Calculated properties

Task: estimate the DFT-HSE06 result for MgIn2GeN4 in I-42m.
Answer: calculated min. direct gap 1.95 eV and calculated band gap including spin-orbit coupling 1.94 eV

Task: estimate the r2SCAN+rVV10 result for P63/mcm Zr5Ge3(10-10) on Fddd Ag2SO4(011).
Answer: d_min (film–substrate) 2.19 Å and dipole-induced potential shift at the interface -0.520 eV

Task: estimate the r2SCAN+rVV10 result for hexagonal Mg(10-10) on rhombohedral GeTe(11-20).
Answer: d_min (film–substrate) 2.66 Å and dipole-induced potential shift at the interface -0.870 eV

Q: What does r2SCAN+rVV10 with HSE06 band edges give for the cubic Ag(100)/orthorhombic KAuO2(010) interface (remark: this method failed a lab check: a barrier's change between two metals on one substrate)?
A: The n-type Schottky barrier is 1.57 eV and the p-type Schottky barrier is 1.33 eV.

Q: What does r2SCAN+rVV10 give for tetragonal BaNb4O6(001) on orthorhombic Cu3Al(021)?
A: The W_sep is 1.48 J/m^2, the d_min (film–substrate) is 2.01 Å and the contact potential difference is -1.65 eV.

Q: What does HSE06+SOC give for In0.8125Ga0.1875As/In0.75Al0.25As0.75Sb0.25 on InP(001)?
A: The ΔEc (second layer relative to the first layer) is 0.357 eV, the ΔEv (first layer relative to the second layer) is -0.201 eV, the calculated energy gap of the first layer is 0.421 eV and the calculated energy gap of the second layer is 0.578 eV.

Q: What does DFT-r2SCAN give for the (102) surface of HfCuSiAs in P4/nmm?
A: The workfunction is 4.23 eV.

Q: What does r2SCAN+rVV10 give for tetragonal CrO2(100) on tetragonal Bi2OS2(001)?
A: The d_min (film–substrate) is 3.03 Å and the dipole-induced potential shift at the interface is 1.08 eV.

Q: What does r2SCAN+rVV10 give for cubic Ba2MgWO6(110) on cubic ZrOS(110)?
A: The W_sep is 1.63 J/m^2, the d_min (film–substrate) is 2.09 Å and the dipole-induced potential shift at the interface is -1.61 eV.

Q: What does HSE06 with r2SCAN's spin-orbit shift give for CaFI/HfS2 bilayer?
A: The calculated energy gap of the bottom layer is 2.01 eV and the calculated energy gap of the top layer is 5.25 eV.

Q: What does r2SCAN+rVV10 give for rhombohedral NaLuS2(0001) on cubic GaAs(111)B, lattice match 3?
A: The W_sep is 0.807 J/m^2, the d_min (film–substrate) is 2.29 Å and the dipole-induced potential shift at the interface is -2.69 eV.

Task: estimate the r2SCAN+rVV10 result for monoclinic HfS3(001) on orthorhombic LaYO3(001).
Answer: W_sep 0.463 J/m^2, d_min (film–substrate) 3.06 Å and dipole-induced potential shift at the interface -0.0142 eV

Task: estimate the r2SCAN with HSE06 band edges result for Mo3Zr on top of a-ZrO2 (remark: a learned potential made the glass; doubtful).
Answer: p-type Schottky barrier 4.11 eV

Q: What does r2SCAN+rVV10 with HSE06 band edges give for the cubic Cu2O(110)/cubic FeSi(110) interface?
A: The ΔEv (film relative to the substrate) is -0.464 eV and the ΔEc (film relative to the substrate) is 0.0328 eV.

Task: estimate the r2SCAN+rVV10 result for cubic Al(100) on tetragonal InGaSb2(001) [zincblende (100)].
Answer: d_min (film–substrate) 2.67 Å and dipole-induced potential shift at the interface 0.0689 eV

Task: estimate the DFT-r2SCAN result for La4Mg in I4/mmm.
Answer: largest atom-resolved magnetic moment 0.25 μ_B, magnetization 0.04 T, abs(P(EF)) 13 % and E(lowest non-FM order) − E(FM) 19 meV per magnetic atom